{"formula": "excess Mg atom in non-crystalline Ru70Ta30", "case": "relaxed from the largest voids, site-averaged", "xc": "RPBE on r²SCAN geometries", "remark": "the same calculation in r2SCAN missed its lab check; a learned potential made the glass; other atoms move most in some hops; some hops don't start from their lowest state; single hops understate the barrier to diffusion", "energy barrier of the most facile single hop [eV]": 1.69}
{"formula": "excess In atom in non-crystalline Ru37Ta37N26", "case": "relaxed from the largest voids, site-averaged", "xc": "RPBE on r²SCAN geometries", "remark": "the same calculation in r2SCAN missed its lab check; a learned potential made the glass; single hops understate the barrier to diffusion", "energy barrier of the most facile single hop [eV]": 1.66, "transition-state solution energy for the easiest hop, relative to bulk indium [eV]": 3.56}